DFT results

Formula  Space group  Method  Result
Sc6Pt5Ag  Immm  r2SCAN  bulk resistivity times mean free path along the axis where the product is largest 12.4 ×10⁻¹⁶ Ω m²
Sc6SiP2Se3  C2/m  r2SCAN  bulk resistivity times mean free path along the axis where the product is largest 25.5 ×10⁻¹⁶ Ω m²
Mg2CuGa  P21/m  r2SCAN  bulk resistivity times mean free path along the axis where the product is largest 16.5 ×10⁻¹⁶ Ω m²
Ca3Ir4In7  C2/m  r2SCAN  bulk resistivity times mean free path along the axis where the product is largest 32.8 ×10⁻¹⁶ Ω m²
Ti4Pd5Zn  P4/mmm  r2SCAN  bulk resistivity times mean free path along the axis where the product is largest 14.1 ×10⁻¹⁶ Ω m²
Ca2Pt4Zn3In  P-4m2  r2SCAN  bulk resistivity times mean free path along the axis where the product is largest 19.8 ×10⁻¹⁶ Ω m²
Ti5NbBi2  P-4m2  r2SCAN  bulk resistivity times mean free path along the axis where the product is largest 27.4 ×10⁻¹⁶ Ω m²; spin polarization of the current 15 %
YMg11Zn  C2/m  r2SCAN  bulk resistivity times mean free path along the axis where the product is largest 21.9 ×10⁻¹⁶ Ω m²
LaRuRhAs2  I-4m2  r2SCAN  bulk resistivity times mean free path along the axis where the product is largest 21.8 ×10⁻¹⁶ Ω m²
Mg16Al12Ge  R3m  r2SCAN  bulk resistivity times mean free path along the axis where the product is largest 23.5 ×10⁻¹⁶ Ω m²
Nb2VCo9  P4/mmm  r2SCAN  bulk resistivity times mean free path along the axis where the product is largest 25.3 ×10⁻¹⁶ Ω m²; spin polarization of the current -34 %
Ni2Al5  P63/mmc  r2SCAN  bulk resistivity times mean free path along the axis where the product is largest 17.2 ×10⁻¹⁶ Ω m²
CrFeGe2  P21  r2SCAN  bulk resistivity times mean free path along the axis where the product is largest 39.2 ×10⁻¹⁶ Ω m²; spin polarization of the current -87 %
TiSnSe3  P21/m  r²SCAN+rVV10  bulk resistivity times mean free path along the axis where the product is largest 251 ×10⁻¹⁶ Ω m²
Ca2AgSn8  P4/mmm  r2SCAN  bulk resistivity times mean free path along the axis where the product is largest 18.4 ×10⁻¹⁶ Ω m²
Ba2Sr3Au2  C2/m  r2SCAN  bulk resistivity times mean free path along the axis where the product is largest 38.0 ×10⁻¹⁶ Ω m²; spin polarization of the current 6 %
CrGaAl  P42/mmc  r2SCAN  bulk resistivity times mean free path along the axis where the product is largest 29.3 ×10⁻¹⁶ Ω m²
Mg5InAl  P4/mmm  r2SCAN  bulk resistivity times mean free path along the axis where the product is largest 14.1 ×10⁻¹⁶ Ω m²
TiAu3Al2  P63/mmc  r2SCAN  bulk resistivity times mean free path along the axis where the product is largest 29.0 ×10⁻¹⁶ Ω m²
Zr2FeIr3Si4  P-4m2  r2SCAN  bulk resistivity times mean free path along the axis where the product is largest 47.6 ×10⁻¹⁶ Ω m²
Na2HgPb  Cmcm  r2SCAN  bulk resistivity times mean free path along the axis where the product is largest 176 ×10⁻¹⁶ Ω m²
CuZn3Al12  P4/mmm  r2SCAN  bulk resistivity times mean free path along the axis where the product is largest 6.95 ×10⁻¹⁶ Ω m²
U3NiRu2Al3  P-62m  r2SCAN  bulk resistivity times mean free path along the axis where the product is largest 65.2 ×10⁻¹⁶ Ω m²
LaAu9Zn3  C2/m  r2SCAN  bulk resistivity times mean free path along the axis where the product is largest 17.0 ×10⁻¹⁶ Ω m²